Computed values

Within PBEsol, Mn5B2Ga (space group I4/mcm) (on the lattice of Mn5B2Si) is found to have a magnetic moment of 0.8 μ_B/atom.

Within PBEsol+SOC, CrGeO4 (space group P-42_1m) is found to have a magnetic moment of 0.3 μ_B/atom.

Within r2SCAN, MnCu3Fe6Al6 (space group C2) (under biaxial strain of +1% in the (010) plane) (remark: doubtful: the cells may be in different spin or electronic states, so their differences needn't come from the stated change) is found to have a magnetic moment of 0.9 μ_B/atom.

Within r2SCAN, B2 MnNi is found to have a magnetic moment of 2.4 μ_B/atom.

AgCr4MnSe8 (space group F-43m) (under biaxial strain of -0.8% in the (001) plane) was studied in v2-sregTM, where its magnetic moment equals 1.1 μ_B/atom.

Cs2CuMnI5Cl (space group Fmm2) (↑↑↓) was studied in BEEF-vdW, where its magnetic moment equals 0.1 μ_B/atom.

Within LDA, Co3Cu (space group P-6m2) (under biaxial strain of -0.8% in the (0001) plane) is found to have a magnetic moment of 1.1 μ_B/atom.

RuCu2Pt2Pd4 (space group Imm2) was studied in mBEEF, where its magnetic moment equals 0.4 μ_B/atom.

Within WC, FePt6Pd (space group P4/mmm) is found to have a magnetic moment of 0.6 μ_B/atom.

USbBi (space group P4/nmm) (+3.6% (001) biaxial strain, out-of-plane dimension fixed) was studied in r2SCAN, where its magnetic moment equals 0.0 μ_B/atom.

CoCu11 (space group C2/m) (under biaxial strain of +4.5% in the (010) plane) was studied in r2SCAN, where its magnetic moment equals 0.2 μ_B/atom.

Ni6Mn5Fe (space group C2/m) was studied in r2SCAN (remark: doubtful: it relaxed to a cell whose proportions differ from the given one's by over 8%), where its magnetic moment equals 2.2 μ_B/atom.

Fe7Pt2Co5 (space group P4/mmm) (at p = 6 GPa) was studied in PBEsol, where its magnetic moment equals 2.0 μ_B/atom.

WNi7 (space group Fm-3m) (+1.6% uniaxial strain along [111]) was studied in r2SCAN (remark: doubtful), where its magnetic moment equals 0.2 μ_B/atom.

Within PBEsol, AlFeNi2C (space group P4/mmm) is found to have a magnetic moment of 0.2 μ_B/atom.

Within r2SCAN+rVV10, AgFeBr2I2 (space group C2) is found to have a magnetic moment of 0.0 μ_B/atom.

Within r2SCAN, Hf8NiCo3 (space group P4/mmm) (under biaxial strain of +0.75% in the (001) plane) is found to have a magnetic moment of 0.3 μ_B/atom.

Fe5Pt3 (space group P4/mmm) was studied in PBEsol, where its magnetic moment equals 1.8 μ_B/atom.

TiV2CrN4 (space group Imma) (62% unlike-species pairs, Imma ordering) was studied in SOGGA (remark: doubtful), where its magnetic moment equals 0.2 μ_B/atom.

Within HSE06, SrBiFeTiO6 (space group R3) (remark: not the ground state) is found to have a magnetic moment of 0.5 μ_B/atom.

HoBi2O4Cl (space group P4/mmm) was studied in LDA+U+SOC, where its magnetic moment equals 0.5 μ_B/atom.

Mg6MnO8 (space group Fm-3m) (-0.5% uniaxial strain along [001]) was studied in PBEsol, where its magnetic moment equals 0.2 μ_B/atom.

CoNiPd4 (space group Amm2) was studied in r2SCAN, where its magnetic moment equals 0.7 μ_B/atom.

Within PBEsol, Ba2MgRhO6 (space group Fm-3m) (remark: not the ground state) is found to have a magnetic moment of 0.3 μ_B/atom.

Within LDA (VWN), Co2Pt7 (space group P-31m) is found to have a magnetic moment of 0.6 μ_B/atom.

L12 FePt3 (space group Pm-3m) (-0.8% uniaxial strain along [111]) was studied in mBEEF (remark: not the ground state), where its magnetic moment equals 1.1 μ_B/atom. As measured, unstrained FePt3 (disordered, Fm-3m) has a saturation moment per atom of 1 μB (disordered by plastic deformation, 24.9 at.% Fe).

Within HSE06, In2VCl5Br (space group I4mm) is found to have a magnetic moment of 0.1 μ_B/atom.

Ti5Al4 (space group P6_3/mcm) (same cell size and shape as Zr5Al4) was studied in r2SCAN (remark: doubtful), where its magnetic moment equals 0.3 μ_B/atom.

Within r2SCAN+D3(BJ), V3ReS6Se2 (space group Imm2) is found to have a magnetic moment of 0.2 μ_B/atom.

Within HSE06, PuAl3 (space group Pm-3m) (+4.5% (001) biaxial strain, out-of-plane dimension fixed) is found to have a magnetic moment of 0.0 μ_B/atom.

AgMnAuAsTe4 (space group I-4) was studied in HSE06, where its magnetic moment equals 0.5 μ_B/atom.

W3Ni (space group Pm-3n) (same cell size and shape as Cr3Ni) was studied in PBEsol, where its magnetic moment equals 0.0 μ_B/atom.